An O atom (bonded to 3 Ga; 3.60 Å from the defect) at interstitial H (charge -1; as H on metal; nearest metals Ga at 1.7 Å, Ga at 1.8 Å, Ga at 2.7 Å, Ga at 2.9 Å and Zn at 3.2 Å) in amorphous oxide with a metal composition of In:Ga:Zn = 1:4:1 was studied in HSE06 on r2SCAN geometries (remark: such values missed their lab check; a learned potential made the glass; usually not the lowest form at this charge), where its C_Q (e²qQ/h) of ¹⁷O equals 5.67 MHz.
Within LAK on r2SCAN geometries, an O atom (bonded to 4 In; 3.45 Å from the defect) at an O vacancy (charge +2; the missing O was bonded to 1 In and 2 Zn; nearest metals In at 2.2 Å, Zn at 2.3 Å, Zn at 2.5 Å, In at 3.2 Å and In at 3.7 Å) in amorphous In-Zn-O with In:Zn = 5:1 (remark: such values missed their lab check; a learned potential made the glass) is found to have a C_Q (e²qQ/h) of ¹⁷O of 1.77 MHz.
Within HSE06 on r2SCAN geometries, an O atom (bonded to 1 Ga and 2 Zn; 3.78 Å from the defect) at an O vacancy holding one H (charge +1; as H on metal; the missing O was bonded to 1 Ga and 3 Zn; nearest metals Ga at 1.8 Å, Zn at 2.0 Å, Zn at 2.3 Å, Zn at 3.1 Å and Ga at 3.4 Å) in amorphous Ga-Zn-O with Ga:Zn = 1:2 (remark: such values missed their lab check; a learned potential made the glass; includes a lasting rearrangement of the glass) is found to have a C_Q (e²qQ/h) of ¹⁷O of 4.61 MHz.
An O atom (bonded to 1 Ga and 2 Zn; 2.81 Å from the defect) at interstitial H (charge -1; as H on metal; nearest metals Zn at 1.6 Å, Zn at 1.8 Å, Ga at 2.5 Å, Zn at 3.1 Å and Zn at 3.3 Å) in amorphous oxide with a metal composition of In:Ga:Zn = 1:3:6 was studied in HSE06 on r2SCAN geometries (remark: such values missed their lab check; a learned potential made the glass; usually not the lowest form at this charge), where its C_Q (e²qQ/h) of ¹⁷O equals -5.36 MHz.
An O atom (bonded to 2 In and 2 Zn at 2.01 to 2.16 Å) in amorphous In-Ga-Zn oxide (In:Ga:Zn = 5:1:6) (defect-free, quenched sample 7) was studied in LAK on r2SCAN geometries (remark: such values missed their lab check; a learned potential made the glass), where its C_Q (e²qQ/h) of ¹⁷O equals -1.95 MHz.
An O atom (bonded to 4 Zn; 3.21 Å from the defect) at an O vacancy holding one H (charge -1; as H on metal; the missing O was bonded to 1 Ga and 2 Zn; nearest metals Ga at 1.5 Å, Zn at 1.5 Å, Zn at 1.9 Å, Zn at 3.1 Å and Zn at 3.2 Å) in amorphous Ga-Zn oxide (Ga:Zn = 1:5) was studied in r2SCAN (remark: such values missed their lab check; a learned potential made the glass; it may ionize in a larger cell; metals trap two of the electrons, and in HSE06 such forms are almost never as stable as charge +1), where its C_Q (e²qQ/h) of ¹⁷O equals 1.73 MHz and its asymmetry parameter η of the electric field gradient tensor equals 0.78.
Within HSE06 on r2SCAN geometries, an O atom (bonded to 1 In and 2 Ga; 2.68 Å from the defect) at an O vacancy (charge +2; the missing O was bonded to 3 Ga; nearest metals Ga at 2.1 Å, Ga at 2.3 Å, Ga at 2.7 Å, Ga at 2.7 Å and Ga at 3.8 Å) in amorphous In-Ga-O with In:Ga = 1:5 (remark: such values missed their lab check; a learned potential made the glass) is found to have a C_Q (e²qQ/h) of ¹⁷O of 4.80 MHz.
An O atom (bonded to 3 In; 2.91 Å from the defect) at interstitial H (charge -1; as H on metal; nearest metals Zn at 1.7 Å, In at 1.9 Å, In at 2.7 Å, In at 3.1 Å and In at 3.2 Å) in amorphous In-Zn-O with In:Zn = 2:1 was studied in r2SCAN (remark: such values missed their lab check; a learned potential made the glass; usually not the lowest form at this charge), where its C_Q (e²qQ/h) of ¹⁷O equals 4.24 MHz and its asymmetry parameter η of the electric field gradient tensor equals 0.59.